HISS run on Ga_Al near the Al2O3/GaN(0001) interface, a-Al2O3/GaN(000-1) N-face, interface 2, 3.1 Å into the a-Al2O3, site bonded to 4 O (remark: one site in one model; shallow levels aren't counted) finished: charge state stable throughout the band gap of GaN = 0.00 e
hybrid DFT (HSE06) run on diamond cubic elemental silicon, N_Si-S_Si associate, M_tot = 0 μ_B at q = +1, M_tot = 1 μ_B at q = 0 (remark: depends on the cell's size) finished: E(+/0) - E_VBM = 1.07 eV, E_CBM - E(+/0) = 0.07 eV
r2SCAN+rVV10//rev-vdW-DF2 run on SiH2Cl2* → SiHCl2* + H* on the Ni-terminated (100) surface of δ-Ni2Si (b < a < c setting) with 5.7 CO/nm² preadsorbed, slab cell with a surface area of 1.05 nm² (remark: the same calculation in rev-vdW-DF2 missed its lab check on clean surfaces' barriers; the layer rearranges into a higher form than its reference, and a lower one may exist; an adsorbed state may be short-lived) finished: activation energy (E_a) relative to the adsorbed reactant state = 0.04 eV
r2SCAN with half a core hole run on amorphous indium gallium oxide with an atomic In:Ga ratio of 2:1, O atom (neighbours In at 2.02 Å (which has 5 O), In at 2.05 Å (5 O), In at 2.19 Å (6 O); 2.14 Å from the defect) at an O vacancy (charge +2; the missing O was bonded to 4 In; nearest metals In at 2.3 Å, In at 2.3 Å, In at 2.5 Å, In at 2.7 Å and Ga at 3.8 Å), broadening of 1 eV, energy axis shifted so the ZnO peak matches experiment (remark: such values missed their lab check; a learned potential made the glass) finished: E_onset (O K-edge, σ = 0.25 Mb) = 531.25 eV, O K-edge XAS centroid (528–548 eV) = 538.53 eV, O K-edge NEXAFS peak position (1st of 3) = 533.3 eV, energy of the 2nd of 3 peaks in the O K-edge XANES = 538.4 eV, O K-edge absorption peak energy (3rd of 3 peaks) = 547.2 eV
r2SCAN+rVV10 in VASP run on Pd_4 cluster on a 1T-PtSe2 monolayer, prior to any reaction with the substrate (remark: this method missed its lab check) finished: energy of the heaped or upright form relative to the flat-lying form = 0.29 eV
r2SCAN on r2SCAN+rVV10 geometries run on beta-Si3N4 (0001) (clean surface), Hf atom (in C11H22HfN3; bonded to 3 N and 5 C, and to N of the surface) of reacted HfCp(NMe2)3 (split into C11H22HfN3 (on N and Si) and H (on N)), at a coverage of 0.67/nm² (remark: the surface is metastable, as it has a lower form; other products may be lower) finished: Bader effective charge of hafnium in the ground state = 2.30 e, Bader atomic charge q(Hf) in the core-hole final state, hole charge counted = 2.20 e, increase in the adsorbate's Bader electron population with the core hole (an overestimate of the charge transfer) = 0.26
rev-vdW-DF2 run on elementary step SiH(CH3)3* → Si(CH3)3* + H* on F-covered Mo(110) with 10.7 preadsorbed F atoms per nm², slab cell with a surface area of 1.12 nm² (remark: this method missed its lab check on clean surfaces' barriers; the layer has a lower arrangement that the search missed; the layer rearranges into a higher form than its reference, and a lower one may exist; the clean surface's value is doubtful; it binds differently on the clean surface) finished: E_TS(covered) − E_TS(clean), both relative to the gas phase = -0.68 eV
HISS run on CuAu-I ordered InGaAs2 (P-4m2), Ag on Ga's site, net spin 1 μB at charge -1 and 0 μB at charge -2 finished: total mass-weighted distortion ΔQ (-1/-2) = 2.21 amu^½ Å, maximum atomic displacement between charge states -1 and -2 = 0.08 Å
PBE0-D3(BJ)/SMD//B3LYP-D4 with no outer waters run on aqueous [WOF3(OH)(H2O)] + H⁺ + e⁻ ⇌ [WOF3(H2O)2] (remark: the same calculation in ωB97M-V/SMD missed its lab check; the method's mean absolute error on like measurements is 0.38 V) finished: standard half-cell reduction potential versus SHE = -0.36 V
hybrid DFT (HSE06) run on monoclinic hafnium dioxide (P21/c, monoclinic), N_O-Sc_Hf associate, charge -1, spin 1/2, on the O site with 4 Hf at a mean 2.20 Å, about C1 symmetry, nucleus: Hf with 6 O at 2.03 to 2.29 Å and 1 N at 2.13 Å, 2.13 Å from the atom with the most spin (remark: this charge is never the stable one; the isotropic part lacks core polarization) finished: ¹⁷⁷Hf isotropic hyperfine parameter a_iso = -16.3 MHz, dipolar ¹⁷⁷Hf hyperfine coupling constant T (A∥ = a_iso + 2T) = 0.95 MHz
DFT (r2SCAN) run on ordered Hf0.5Zr0.5O2 (Pc, monoclinic), Ga_Hf-W_Hf associate, polar o-phase, (001) planes stacked Hf/Zr/Hf/Zr, q = +1 finished: q_Bader(O) at 2.9 Å from the defect centre (mean of 2 atoms, higher-valued of 2 distinct sets there) = -1.25 e, mean Bader charge per atom for 2 O atoms lying 3.3 Å from the defect center = -1.30 e, Bader charge of one O atom 3.4 Å from the defect center = -1.31 e, Bader charge of one O atom 3.6 Å from the defect center = -1.16 e, Bader charge of one O atom 3.8 Å from the defect center = -1.31 e, Bader charge of one Zr atom 4.5 Å from the defect center = 2.68 e
optB88-vdW//rev-vdW-DF2 run on decomposition of surface-bound HCOOH to surface-bound COOH and H on Ru(0001) with 5.9 coadsorbed CO per nm², slab cell with a surface area of 1.02 nm² (remark: the same calculation in rev-vdW-DF2 missed its lab check on clean surfaces' barriers; the barrier may be too high, as the path starts above the reactants' lowest state; any barrier to entering the layer is left out) finished: transition-state energy referenced to the vapour-phase reactant = -0.41 eV
r2SCAN+rVV10 run on monoclinic (P21/c) Hf0.5Zr0.5O2 with Ca on 3.12% of the cation sites, compensating vacancies on 1.56% of the O sites and uncompensated vacancies on 1.56% of the O sites, stress-free, one quasi-random Zr16Hf15CaO62 cell finished: density ρ = 7.713 g/cc, effective polar phonon frequency = 347 1/cm
harmonic transition-state theory on RPBE//rev-vdW-DF2 run on the reaction Si3H8* → SiH3SiH2* + SiH3* on Si-terminated Mo3Si(110) precovered with 8.9 Cl per nm², 1.35 nm² cell (remark: the layer rearranges into a higher form than its reference, and a lower one may exist; DFT didn't follow the whole path; the reactant is unbound in this method, so this means little) finished: base-10 logarithm of the forward reaction rate constant in s⁻¹ at 200 °C = -32.3, base-10 logarithm of the forward reaction rate constant in s⁻¹ at 300 °C = -25.0, base-10 logarithm of the forward reaction rate constant in s⁻¹ at 400 °C = -19.9
a mean-field microkinetic model on RPBE//rev-vdW-DF2 (worse than guessing on published processes) run on AB-type thermal ALD of Rh on Rh(100) (A = [RhCl(PF3)2]2, B = H2O), doses: 10 Pa for 2 s then 100 Pa for 10 s, with 5 s purges (remark: this model missed its lab check; saturation is unsure, as dense layers rebuild the surface) finished: T_low of the atomic layer deposition window, scanned from 50 to 400 °C = 250 °C, highest temperature of the ALD window, scanned from 50 to 400 °C = 300 °C
DFT (r2SCAN) run on amorphous indium zinc oxide with an atomic In:Zn ratio of 2:1, O atom (bonded to 4 In; 2.98 Å from the defect) at an O vacancy (charge +2; the missing O was bonded to 3 In and 1 Zn; nearest metals In at 2.3 Å, In at 2.3 Å, In at 2.6 Å, Zn at 2.7 Å and In at 3.3 Å) (remark: not checked against measurements; a learned potential made the glass; includes a lasting rearrangement of the glass; without the cell's charged background, about 0.2 eV higher per unit of positive charge; with the core hole its sign may differ) finished: O 1s binding energy shift in the initial-state approximation, relative to the O mean in the pristine film = 0.22 eV, O 1s BE shift (initial state only, same atom, defective minus pristine) = 0.30 eV
r2SCAN on r2SCAN+rVV10 geometries run on bare AlN(10-10), C atom (in C4H12N2Sn; bonded to 3 H and N; C-N 1.47 Å; one of 2 alike) of reacted Sn(NMe2)4 (split into C4H12N2Sn (on Al and N), C2H6N (on Al and N) and C2H6N (on Al)), coverage 0.59 per nm² (remark: other products may be lower) finished: Bader effective charge of carbon in the ground state = 0.34 e, Bader atomic charge q(C) in the core-hole final state, hole charge counted = -0.79 e, increase in the adsorbate's Bader electron population with the core hole (an overestimate of the charge transfer) = 0.18, max–min spread in initial-state C 1s chemical shifts among like atoms = 0.25 eV
r2SCAN+rVV10 on r2SCAN geometries run on single interstitial Co atom in a-Y2O3, q = 0, cell-to-cell mean (remark: not checked against measurements; a learned potential made the glass) finished: ΔE‡ for 10 Å migration from the lowest-energy site = 2.46 eV
DFT (r2SCAN) run on aluminum trifluoride, Al recoil, 176-atom α-AlF3 supercell at 0 K, 6-fold F-coordinated recoil atom, v ∥ [-0.28 1 -0.72 -0.28], 24° to the nearest bond, b = 0.8 Å for the F atom 1.6 Å ahead, one trajectory, T_recoil = 74 eV (remark: not checked against measurements) finished: stored energy E_stored of the displacement damage after structural relaxation = 12.57 eV
DFT (r2SCAN) run on 2H-molybdenum(IV) sulfide (P63/mmc, hexagonal), Re_Mo-H_i associate, 2H structure, lattice parameters fixed at measured values, net charge 0 (remark: such values missed their lab check, which had only other elements) finished: initial-state ΔBE(S 2p) vs. defect-free crystal (single atom at r = 0.7 Å from defect center) = 0.19 eV, ΔE_B(Mo 3d) relative to the perfect crystal (initial state, mean of 2 atoms 2.3 Å from the defect centre) = -0.02 eV, initial-state ΔBE(S 2p) vs. defect-free crystal (single atom at r = 2.8 Å from defect center) = 0.18 eV, ΔE_B(S 2p) relative to the perfect crystal (initial state, mean of 2 atoms 2.9 Å from the defect centre) = 0.12 eV, ΔE_B(S 2p) relative to the perfect crystal (initial state, mean of 2 atoms 3.5 Å from the defect centre) = 0.04 eV, ΔE_B(S 2p) relative to the perfect crystal (initial state, mean of 2 atoms 4.0 Å from the defect centre) = 0.02 eV
harmonic transition-state theory on RPBE//rev-vdW-DF2 run on SiH3N(CH3)2* dissociating into SiH2N(CH3)2* and H* on Ru/Si-terminated RuSi (CsCl type) (110) precovered with 4.1 N(CH3)2 per square nanometre, slab cell with a surface area of 0.97 nm² (remark: the surface itself rearranges; the layer rearranges into a higher form than its reference, and a lower one may exist; an earlier saddle may be higher; may be too fast, as any rise to the separated fragments isn't counted) finished: log10 of the reactive sticking probability at 300 °C, assuming no blocking by the layer = -12.7
transition-state theory with Eckart tunneling on ωB97M-V//ωB97X-D3(BJ) run on the gas-phase ligand exchange Pt(CH2CHCH2)2 + SiCl(CH3)3 → Pt(CH2CHCH2)Cl + Si(CH2CHCH2)(CH3)3 (remark: not checked against measurements; part of the path wasn't followed, so the barrier may be higher) finished: decadic logarithm of the reaction rate constant in cm³ per molecule per second at 100 °C in the high-pressure limit = -31.8, decadic logarithm of the reaction rate constant in cm³ per molecule per second at 200 °C in the high-pressure limit = -28.4, decadic logarithm of the reaction rate constant in cm³ per molecule per second at 300 °C in the high-pressure limit = -26.1, decadic logarithm of the reaction rate constant in cm³ per molecule per second at 400 °C in the high-pressure limit = -24.5
ωB97M-V/SMD//B3LYP-D4 run on aqueous Si(OSiH3)(OH)2-OH + H3PO4 + H3O⁺ reaction (Si–O cleavage, SiO2 cluster model), 3 additional explicit water molecules, 1 M preassociated etchant, associative pathway (remark: this method missed its lab check) finished: electronic energy ΔE of the prereaction complex referenced to the free reactants = -52.5 kJ mol⁻¹, E_elec rel. to isolated reactants (TS1, Si-O formation, 2 × H transfer) = -4.9 kJ mol⁻¹, ΔE_el (separated reactants → INT1 adduct) = -30.7 kJ mol⁻¹, electronic energy of the second reaction intermediate (adduct) measured from the reactants at infinite separation = -28.0 kJ mol⁻¹, ΔE_elec of the Si–O bond-breaking transition state TS2 vs. separated reactants = -23.9 kJ mol⁻¹, electronic energy change from the isolated reactants to the product complex = -55.0 kJ mol⁻¹
HSE06 on r2SCAN geometries run on amorphous indium gallium oxide with an atomic In:Ga ratio of 1:1, O atom (bonded to 1 In and 2 Ga; 3.04 Å from the defect) at an O vacancy (charge 0; the missing O was bonded to 3 Ga; nearest metals Ga at 1.4 Å, Ga at 1.9 Å, Ga at 2.3 Å, In at 3.4 Å and Ga at 3.7 Å) (remark: such values missed their lab check; a learned potential made the glass) finished: ¹⁷O quadrupole coupling constant (C_Q) = 5.28 MHz
a mean-field microkinetic model on r2SCAN+rVV10//rev-vdW-DF2 (worse than guessing on published processes) run on thermal ALD of W on W(110) from WF6, then H2O, doses: 10 Pa for 2 s then 100 Pa for 10 s, with 5 s purges (remark: this model missed its lab check; saturation is unsure, as dense layers rebuild the surface; no growth of W, with solid WO2 favoured; that may be false, as this functional puts deposition too far uphill) finished: net growth per cycle (GPC) of W at 100 °C = 0.00 atoms/nm²
LAK on r2SCAN geometries run on amorphous indium gallium oxide with an atomic In:Ga ratio of 1:2, Ga atom (neighbours O at 1.83, 1.85, 1.89 and 1.91 Å; nearest metal Ga at 3.04 Å; 3.76 Å from the defect) at an O vacancy (charge +2; the missing O was bonded to 1 In and 2 Ga; nearest metals In at 2.1 Å, Ga at 2.2 Å, Ga at 2.4 Å, Ga at 3.0 Å and Ga at 3.7 Å) (remark: such values missed their lab check; a learned potential made the glass; includes a lasting rearrangement of the glass) finished: C_Q (e²qQ/h) of ⁷¹Ga = 24.7 MHz, asymmetry η_Q of the quadrupole coupling tensor = 0.34
RPBE//rev-vdW-DF2 run on CH3CH(CH3)OH(ads) on Ti5Si3(0001) with Si/Ti termination (remark: the same calculation in rev-vdW-DF2 missed its lab check on binding energies; the program warned about an electronic state) finished: harmonic Gibbs free energy of adsorption at 10 Pa and 200 °C = 0.75 eV, harmonic Gibbs free energy of adsorption at 10 Pa and 300 °C = 1.00 eV, harmonic Gibbs free energy of adsorption at 10 Pa and 400 °C = 1.24 eV
binary-encounter-Bethe (BEB) theory on Hartree-Fock orbitals with an ωB97M-V threshold run on gaseous Co(acac)(C4H6), name: (acetylacetonato)(butadiene)cobalt (remark: not checked against measurements; spin-contaminated) finished: maximum total electron-impact ionization cross section = 25.6 Å², electron energy at which the ionization cross section peaks = 84 eV
hybrid DFT (HSE06) run on wurtzite beryllia, Cr_i, in the most stable geometry along its diffusion pathway (remark: not checked against measurements) finished: relaxation volume ΔV_rel of the 0 charge state = 21.1 Å^3
DD-r2SCAN run on bixbyite indium sesquioxide, Hf_In-Mg_In associate, ground-state configuration in each charge state (remark: not checked against measurements) finished: E(+/0) - E_VBM = 0.90 eV, pressure coefficient of ε(+1/0) − E_V = -10 meV/GPa, pressure coefficient of E_C − ε(+1/0) = 46 meV/GPa
RPBE//r2SCAN+rVV10 run on hydroxylated monoclinic ZrO2(-111), with 4.5 bridging OH per nm², reaction O-H* + Zr(OtBu)4 → O-Zr(OtBu)3* + tBuOH (first ligand exchange), 1.33 nm² cell (remark: r2SCAN+rVV10 missed its lab check on barriers; the path ends above the lowest product, and the step's own rise may be far lower) finished: overall activation energy (maximum energy increase from any state to any later state, including desorption) = 2.43 eV
transition-state theory on r2SCAN+rVV10 run on otherwise clean (11-20)-oriented InN surface, reaction C2H5* + H* → C2H6(g) (recombinative desorption) at two bonded surface atoms (In-C2H5 and N-H), in-plane supercell area 1.40 nm² (remark: this method missed its lab check on barriers) finished: lg(k/s⁻¹) at 400 °C = -0.1, lg(k/s⁻¹) at 550 °C = 2.2, lg(k/s⁻¹) at 700 °C = 3.9